| Crystal | Case | Method | Remark | Stable charge with the Fermi level at the VBM of monolayer MoS2 [e] | Stable charge with the Fermi level at the CBM of monolayer MoS2 [e] |
|---|---|---|---|---|---|
| Mo on Al's site near the interface of amorphous Al2O3 on monolayer MoS2 | 2.3 Å into the amorphous Al2O3 from interface 1, at a site bonded to 4 O | r²SCAN+rVV10 | one site in one model; shallow levels aren't counted; includes a wider rearrangement of the stack | 3 | 1 |